Calculated properties

monoclinic TiSiO₄ (C2), (100) biaxial strain, ε∥ = +1.5%, ε⊥ = 0 | DFT (PBE) | harmonic mean of the directional hole effective masses: 1.587 m₀
tetragonal Al₂LuLaO₆ (I4̄2m) | DFT (PBE) | harmonic mean of the directional hole effective masses: 1.055 m₀
cubic HgSO₄ (F4̄3m), pressurized to 8 GPa | TPSS | harmonic mean of the directional hole effective masses: 4.445 m₀
monoclinic ordered W₀.₅Mo₀.₅Se₂ (C2/m) | optB88-vdW | harmonic mean of the directional hole effective masses: 0.862 m₀
monoclinic GaK₃Se₃ (P2₁/c), -3% (010) biaxial strain | DFT (PBE) | harmonic mean of the directional hole effective masses: 2.539 m₀ | total energy per atom referenced to zero strain: 6.477 meV per atom | mean in-plane stress (negative in compression): -0.965 GPa
Zn4SSe2Te (P3m1) | DFT (PBEsol) | harmonic mean of the directional hole effective masses: 0.254 m₀ | G_Hill: 27.59 GPa | E_Hill: 72.10 GPa | C11: 101.0 GPa | C12: 45.91 GPa
rhombohedral SnCdO₃ (R32) | DFT (PBEsol) (remark: doubtful) | harmonic mean of the directional hole effective masses: 1.594 m₀
tetragonal AlSiGeTaO₈ (I4̄m2) | DFT (LDA) (remark: doubtful) | harmonic mean of the directional hole effective masses: 1.393 m₀
W3MoSe6Te2 (P3m1), -0.75% biaxial strain in the (0001) plane | GLLB-SC | harmonic mean of the directional hole effective masses: 1.100 m₀
orthorhombic ordered CsTa₀.₅Nb₀.₅O₃ (Pmm2) | SCAN (remark: doubtful) | harmonic mean of the directional hole effective masses: 1.589 m₀
tetragonal LiAsZr₂O₆ (P4/mmm) | AM05 (remark: doubtful) | harmonic mean of the directional hole effective masses: 1.785 m₀
orthorhombic Nb₂O₅ (Pmm2), -0.5% (010) biaxial strain | DFT (PBEsol) | harmonic mean of the directional hole effective masses: 1.896 m₀ | total energy per atom referenced to zero strain: 1.064 meV per atom | mean in-plane stress (negative in compression): -2.416 GPa
cubic TiSrO₃ (Pm3̄m), ε_[001] = -1%, uniaxial | DFT (r2SCAN) (remark: doubtful) | harmonic mean of the directional hole effective masses: 1.146 m₀
hexagonal Mg₃Se₂Te (P6₃mc) | mBJ | harmonic mean of the directional hole effective masses: 0.665 m₀
orthorhombic Bi₂Se₃ (Pnma) | DFT (LDA) (remark: doubtful) | harmonic mean of the directional hole effective masses: 0.329 m₀; vs expt.: Bi2Se3 (R-3m): hole mass = 0.125 m_e
orthorhombic SnCd₂MgO₄ (Amm2), +2% [010] uniaxial strain, lateral dimensions fixed | LAK | harmonic mean of the directional hole effective masses: 0.760 m₀
monoclinic ordered Sc₀.₅Al₀.₅N (Cm) | PW91 | harmonic mean of the directional hole effective masses: 1.211 m₀
monoclinic ordered SnS₁.₇₅Se₀.₂₅ (Pm) | PBE+D3(BJ) | harmonic mean of the directional hole effective masses: 0.756 m₀
Pb5STe4 (C2/m) | DFT (PBEsol) | harmonic mean of the directional hole effective masses: 0.106 m₀
defect chalcopyrite Ga₂CdSe₄ (I4̄), +1.5% (001) biaxial strain | DFT (PBEsol) | harmonic mean of the directional hole effective masses: 0.288 m₀ | total energy per atom referenced to zero strain: 1.408 meV per atom | mean in-plane stress (negative in compression): 0.584 GPa
Pb2ZrTiO6 (Pmm2) | DFT (PBE) (remark: doubtful) | harmonic mean of the directional hole effective masses: 0.541 m₀
rhombohedral ordered BiAl₀.₅Ga₀.₅O₃ (R3) | DFT (PBE) | harmonic mean of the directional hole effective masses: 1.718 m₀
gamma-CuI (F4̄3m), -2% (111) biaxial strain | rSCAN | harmonic mean of the directional hole effective masses: 0.533 m₀; vs expt.: unstrained CuI (γ, F-43m): hole mass = 1.4 m_e
tetragonal SrLi₄N₂ (I4₁/amd), -0.5% (001) biaxial strain | DFT (PBEsol) | harmonic mean of the directional hole effective masses: 4.211 m₀ | total energy per atom referenced to zero strain: 0.416 meV per atom | mean in-plane stress (negative in compression): -0.672 GPa